First-principles data

Crystal  Theory  Remark  Result
chlorine diffusing through bulk iridium  RPBE  the same calculation in r2SCAN missed its lab check  sum of migration energy and any defect formation energy 2.98 eV
intergranular diffusion of Pt along the Σ5 (310)[001] symmetrical tilt boundary in fcc Rh  r2SCAN meta-GGA  this method missed its lab check; may depend on the cell's width  activation enthalpy of diffusion in the [001] direction, including any defect formation enthalpy 1.62 eV; change in diffusion activation energy from bulk to boundary (direction of lowest activation energy) -1.99 eV; difference between grain-boundary and bulk activation energies plus segregation energy (lowest-barrier direction) -2.18 eV